Computed values

According to r2SCAN+rVV10, N₂H₄ adsorbed on the bare (100) facet of Cu (adsorbed without dissociation, 0.99/nm²) has a total Bader charge summed over the adsorbate atoms, net of nuclear charge of 0.10 e and an adsorbate-induced work function change of -1.32 eV. At the optB88-vdW//rev-vdW-DF2 level, the reaction Co(acac)2* → Co(acac)* + acac* on Al/Co-terminated CoAl(110) (acac: acetylacetonate) (remark: the same calculation in rev-vdW-DF2 missed its lab check) shows an apparent activation energy relative to the gas-phase reactant of -1.74 eV. At the r2SCAN meta-GGA level, a Ga atom (bonded to 4 O; 3.71 Å from the defect) at interstitial H (charge +1; as a hydroxyl; nearest metals Ga at 2.4 Å, Zn at 2.7 Å, Ga at 2.8 Å, Zn at 2.8 Å and Ga at 3.4 Å) in Ga-Zn-O in the amorphous phase (Ga:Zn at. ratio 1:1) (remark: not checked against measurements; a learned potential made the glass; without the cell's charged background, about 0.2 eV higher per unit of positive charge; with the core hole its sign may differ) shows a Ga 1s BE shift (initial state only) vs. mean Ga BE of the defect-free film of -0.21 eV and a change in the atom's initial-state Ga 1s binding energy on introducing the defect of 0.06 eV. At the B3LYP-D4/C-PCM level, the first intermediate of Ge–Si bond scission in GeH₂F-SiH₃ (SiGe cluster model) by aqueous OH⁻ (3 further explicit waters, etchant at 1 mol/L, associative path; at this point: adduct) shows a Ge-Si bond distance (bond to the leaving group) of 2.385 Å, a length of the new Ge-O bond of 1.947 Å and an angle θ between the newly formed bond and the bond to the leaving group (LG) of 101 degrees. According to harmonic transition-state theory on RPBE//rev-vdW-DF2, the elementary step Mo((CH₃)₃CN)2(N(CH₃)₂)2(ads) → Mo((CH₃)₃CN)2(CH₃NCH₂)(N(CH₃)₂)(ads) + H(ads) on NH-precovered Mo(321) (9.0 NH nm⁻²) (surface cell area 1.67 nm²) (remark: the layer rearranges into a higher form than its reference, and a lower one may exist; it may split as it lands; the search may have missed a lower arrangement of the layer; may be too fast, as any rise to the separated fragments isn't counted; the reactant is unbound in this method, so this means little) has a log10(k_1/s⁻¹), forward step, T = 200 °C of 10.4, a log10(k_1/s⁻¹), forward step, T = 300 °C of 11.1 and a log10(k_1/s⁻¹), forward step, T = 400 °C of 11.7. According to ωB97M-V/SMD//B3LYP-D4, Si-O bond cleavage in Si(OH)₃-OH by HF in aqueous solution (6 additional explicit water molecules, 1 M etchant, associative mechanism) (remark: this method missed its lab check) has a relative electronic energy of the pre-reactive complex (separated reactants set to zero) of -56.2 kJ mol⁻¹, a relative electronic energy of TS1 (Si–F bond forming, separated reactants = 0) of -19.9 kJ mol⁻¹, a ΔE_el (separated reactants → INT1 adduct) of -42.7 kJ mol⁻¹, a TS2 electronic energy (H transfer, vs. free reactants) of -36.1 kJ mol⁻¹, a relative electronic energy of the second intermediate (adduct, separated reactants set to zero) of -58.3 kJ mol⁻¹ and an electronic energy ΔE of the third TS (rupture of the Si–O bond) measured from the isolated reactants of -52.2 kJ mol⁻¹. According to HSE06 hybrid DFT, Au on Si's site next to Bi on Si's site in diamond cubic Si [Fd-3m] (charge +1, spin 3/2, about C3v symmetry, nucleus: Si with 4 Si at 2.34 to 2.36 Å, 6.4 Å from the atom with the most spin, mean of 3 alike) (remark: the ground state is unsure; the isotropic part lacks core polarization) has a weakest principal silicon-29 hyperfine coupling of -0.70 MHz, a median-magnitude eigenvalue of A(²⁹Si) of -0.77 MHz and a ²⁹Si A-tensor eigenvalue of greatest magnitude of -4.60 MHz. At the LAK on r2SCAN geometries level, an O atom (bonded to 3 In; 2.85 Å from the defect) at an O vacancy with one H 2.5 Å away (charge -1; as H on metal; the missing O was bonded to 2 In, 1 Ga and 1 Zn; the metals nearest to the vacant site are In at 1.6 Å, Ga at 1.7 Å, Zn at 2.3 Å, In at 2.6 Å and In at 3.5 Å) in amorphous multicomponent oxide with In, Ga and Zn cations in a mole ratio of 2:3:1 (remark: such values missed their lab check; a learned potential made the glass; metals trap two of the electrons, and in HSE06 such forms are almost never as stable as charge +1; the sign means little, as η is near 1) shows an oxygen-17 quadrupolar coupling C_Q of -4.19 MHz. At the RPBE level, diffusion of the interstitial H along the coincidence interface of Si-terminated CoSi2(111) with N-terminated WC-type TaN(0001) (matched at 7:12 surface cells, rotated by 10.9°, TaN strained by -2.2% and -2.2%) (remark: the same calculation in r2SCAN missed its lab check; an idealized interface; a lower structure may exist; the clean interface may be only metastable) shows a migration barrier E_m, [1̄01] direction of 1.25 eV, a migration barrier E_m, [12̄1] direction of 1.25 eV, a lowest-direction migration energy relative to bulk of 1.04 eV and a migration barrier in the easiest direction minus the bulk's, plus the segregation energy of 0.06 eV. According to HSE06 hybrid DFT, a Sr atom occupying a Ga lattice site (SrGa) in wurtzite GaN [#186] (charge 0, spin 1/2, about Cs symmetry, nucleus: N with 4 Ga at 1.92 to 1.96 Å, 2.82 Å from the atom with the most spin, mean of 2 alike) has a ¹⁴N principal hyperfine coupling constant (smallest in magnitude) of 1.21 MHz, a ¹⁴N principal hyperfine coupling constant (middle by magnitude) of 1.22 MHz, an A(¹⁴N) principal value (largest in magnitude) of 9.98 MHz and a core-polarization correction to the ¹⁴N Fermi-contact hyperfine coupling of -2.82 MHz. According to PBEsol ΔSCF on HSE06 geometries, an O atom (bonded to 2 Si at 1.59 to 1.72 Å with an angle of 149°; 2.3 Å from the defect's centre; 1.4 Å into the amorphous SiO2 from the Si/SiO2 interface at the channel's lower face) at interstitial H (charge -1; 2.5 Å into the amorphous SiO2 from the SiO2/Hf0.5Zr0.5O2 interface nearest the channel's lower face) in a stack of Hf0.5Zr0.5O2/SiO2 on Si(001) (remark: atoms' shifts narrowly missed their lab check; one small model of the interface; atoms move off their sites) has an O 1s core-level shift (CLS) referenced to the same atom in the defect-free cell of -1.71 eV, an initial-state part of the defect-induced O 1s BE shift (same atom, with vs. without the defect) of -1.21 eV and a ΔE_B^final(O 1s), screening term only, vs. the same atom without the defect of -0.50 eV. At the r2SCAN+rVV10 level, a C atom (in C5H5O3Ru; bonded to H, O and 2 C; one of 2 alike) of the adsorbed product of the step O-Ru(C5H5)* + O3 → O-Ru(C5H5O3)* (earlier: RuCp2 binds at O-H and loses Cp as CpH) on SiO₂(101) (α-cristobalite, single SiOH: 4.9 nm⁻²) (surface coverage 0.61 nm⁻²) (remark: the product may have lower forms) shows a carbon–hydrogen bond length of 1.09 Å, a carbon–oxygen bond length of 1.44 Å, a smallest bonded C–C distance of 1.51 Å, a maximum bond distance r_max(C–C) of 1.56 Å and a height above the topmost non-hydrogen atom of the adsorbate-free surface of 1.5 Å.